Computed values

Li3Mg2Pd3Ge3 (P3m1), wavelength: 532, thickness: 10 | PBEsol, for the best-conducting or the mean polarisation | lowest plasmon energy (best-conducting or mean polarization): 2.48 eV
Ti2Al7C (R-3m) | r2SCAN, for the best-conducting or the mean polarisation | lowest plasmon energy (best-conducting or mean polarization): 16.41 eV
Mg2PdB2 (P6_3/mmc) | r2SCAN, for the best-conducting or the mean polarisation | lowest plasmon energy (best-conducting or mean polarization): 15.36 eV
BaCdSb2 (I4/mmm) | r2SCAN+rVV10, for the best-conducting or the mean polarisation | lowest plasmon energy (best-conducting or mean polarization): 11.62 eV
TaSeS (P6_3mc) | r2SCAN, for the best-conducting or the mean polarisation | lowest plasmon energy (best-conducting or mean polarization): 21.62 eV
BaPdBi2 (P4/nmm) | r2SCAN+rVV10, for the best-conducting or the mean polarisation | lowest plasmon energy (best-conducting or mean polarization): 10.74 eV
SrCuGa (P-6m2) | r2SCAN, for the best-conducting or the mean polarisation (remark: above a zero of ε1 at 3.37 eV that is too damped to count) | lowest plasmon energy (best-conducting or mean polarization): 10.72 eV
ZrAsS (P4/nmm), wavelength: 633, thickness: 10 | PBE, for the best-conducting or the mean polarisation | lowest plasmon energy (best-conducting or mean polarization): 19.10 eV
CaPdCd (Pnma) | r2SCAN, for the best-conducting or the mean polarisation | lowest plasmon energy (best-conducting or mean polarization): 10.30 eV
LiBa2AgPo4 (P-4m2) | r2SCAN, for the best-conducting or the mean polarisation | lowest plasmon energy (best-conducting or mean polarization): 1.81 eV
CaW2O6 (Pmn2_1) | r2SCAN, for the best-conducting or the mean polarisation | lowest plasmon energy (best-conducting or mean polarization): 2.48 eV
Sr3MnN3 (P6_3/m), wavelength: 800, thickness: 10 | r2SCAN, for the best-conducting or the mean polarisation | lowest plasmon energy (best-conducting or mean polarization): 1.07 eV | photon energy at which the interband ε_2 reaches 1 for the best-conducting or the mean polarization: 0.54 eV
AcSbTe3Se (P4/nmm) | r2SCAN+rVV10, for the best-conducting or the mean polarisation | lowest plasmon energy (best-conducting or mean polarization): 15.09 eV
Mg5Ga3 (P-31m) | r2SCAN, for the best-conducting or the mean polarisation | lowest plasmon energy (best-conducting or mean polarization): 12.52 eV
Hg3TaClF5 (Cm) | r2SCAN+rVV10, for the best-conducting or the mean polarisation | lowest plasmon energy (best-conducting or mean polarization): 3.96 eV
LiMgCd2 (Fm-3m) | r2SCAN, for the best-conducting or the mean polarisation | lowest plasmon energy (best-conducting or mean polarization): 8.84 eV
ThAl2C2 (P-3m1), wavelength: 633, thickness: 10 | r2SCAN, for the best-conducting or the mean polarisation | lowest plasmon energy (best-conducting or mean polarization): 1.77 eV
PdGe (P2_13) | r2SCAN, for the best-conducting or the mean polarisation | lowest plasmon energy (best-conducting or mean polarization): 17.35 eV
YGa (Cmcm) | r2SCAN, for the best-conducting or the mean polarisation (remark: above a zero of ε1 at 2.05 eV that is too damped to count) | lowest plasmon energy (best-conducting or mean polarization): 13.41 eV
InNbTe2 (P-6m2) | r2SCAN, for the best-conducting or the mean polarisation | lowest plasmon energy (best-conducting or mean polarization): 6.93 eV
BaPd2InSn (P4/nmm) | r2SCAN, for the best-conducting or the mean polarisation | lowest plasmon energy (best-conducting or mean polarization): 10.87 eV
AgTeSe (P-3m1) | r2SCAN+rVV10, for the best-conducting or the mean polarisation | lowest plasmon energy (best-conducting or mean polarization): 16.95 eV
BaPd2Al5 (Immm), wavelength: 633, thickness: 10 | PBEsol, for the best-conducting or the mean polarisation | lowest plasmon energy (best-conducting or mean polarization): 12.11 eV
MgTaN2 (P6_3/mmc) | r2SCAN, for the best-conducting or the mean polarisation | lowest plasmon energy (best-conducting or mean polarization): 1.01 eV
CaMgIn (P-62m) | r2SCAN, for the best-conducting or the mean polarisation | lowest plasmon energy (best-conducting or mean polarization): 11.09 eV
Na2Li3Hg2Bi5 (I4mm) | r2SCAN+rVV10, for the best-conducting or the mean polarisation | lowest plasmon energy (best-conducting or mean polarization): 11.57 eV
CaAuZn2P2 (P6_3/mmc), wavelength: 633, thickness: 10 | PBEsol, for the best-conducting or the mean polarisation | lowest plasmon energy (best-conducting or mean polarization): 0.91 eV
BaGe3 (P6_3/mmc), wavelength: 633, thickness: 10 | PBEsol, for the best-conducting or the mean polarisation | lowest plasmon energy (best-conducting or mean polarization): 11.83 eV
Na7Pd4As (P4/mmm) | r2SCAN, for the best-conducting or the mean polarisation | lowest plasmon energy (best-conducting or mean polarization): 6.85 eV
Pt2InS3 (P-3m1) | r2SCAN, for the best-conducting or the mean polarisation | lowest plasmon energy (best-conducting or mean polarization): 20.69 eV
Li2Mg2In (R-3m) | r2SCAN, for the best-conducting or the mean polarisation | lowest plasmon energy (best-conducting or mean polarization): 11.15 eV
Lu2C2Te (C2/m) | r2SCAN+rVV10, for the best-conducting or the mean polarisation | lowest plasmon energy (best-conducting or mean polarization): 17.83 eV